Calculated properties

crystal  case  method  KE(defect N)/KE(mode)  fraction of the mode's kinetic energy on one O atom 1.33 Å from the defect N atom
baddeleyite-type HfO2  hafnium-site tin paired with nitrogen in an interstitial position, charge 0, at a 3-fold site of O, C1 symmetry, local vibrational mode: the only one, mainly a stretch of O-N  r2SCAN  0.50  0.50